Ti-site-substituted CaTiO₃ in the perovskite structure (5 Hf per 8 f.u.), one quasi-random cell, stress-free | HSE06 on r2SCAN+rVV10 geometries (remark: not checked against measurements) | energy of formation from the perovskites, 0.375 CaTiO₃ + 0.625 CaHfO₃ 62.1 meV per formula unit